| formula | system | theory | mean Bader charge of Zr [e] | mean Bader charge of O [e] |
|---|---|---|---|---|
| antipolar orthorhombic Pbca ZrO2 with an uncompensated oxygen-vacancy concentration of 3.12% of O sites | lattice-matched to the (001) plane of the polar phase at +2% biaxial strain, in its own lowest-energy orientation, Zr32O62 supercell | r2SCAN+rVV10 | 2.61 | -1.35 |